Calculated properties

According to r2SCAN+rVV10, Pb4Sb3 (R-3m) has a bulk modulus B_0 of 39 GPa.
At the r2SCAN+U level, orthorhombic La9Ni5O19 (Fmm2, orthorhombic) shows a bulk modulus B_0 of 132 GPa.
According to r2SCAN meta-GGA, cubic ZrPtCu4 (F-43m, cubic) has a bulk modulus B_0 of 184 GPa.
At the r2SCAN meta-GGA level, monoclinic Nb5In (C2/m, monoclinic) shows a bulk modulus B_0 of 161 GPa.
At the r2SCAN meta-GGA level, rhombohedral Y2Ni15Cu2 (R-3m, rhombohedral) shows a bulk modulus B_0 of 171 GPa.
According to r2SCAN meta-GGA, monoclinic Hf2CuGe2 (C2/m, monoclinic) has a bulk modulus B_0 of 149 GPa.
According to r2SCAN+rVV10, rhombohedral Sb2TeSe2 (R-3m, rhombohedral) has a bulk modulus B_0 of 34 GPa.
According to r2SCAN meta-GGA, tetragonal TiFe31Pd32 (I4/mmm, tetragonal) has a bulk modulus B_0 of 177 GPa.